B6P (R-3m), at 3 GPa by HSE06@PBE -> computed band gap 3.24 eV [measured: B6P (R-3m) at ambient pressure: band gap = 3.3 eV (300 K, indirect)]
C3GeSi4 (P6_3mc, no. 186), -3% [0001] uniaxial strain by HSE06 -> computed band gap 0.42 eV
MgO3Zr (P4mm, no. 99) by GW (G0W0 from PBEsol) -> computed band gap 3.74 eV
AlGa3N5PSc2 (P3, no. 143) by GW (G0W0 from PBE) -> computed band gap 3.46 eV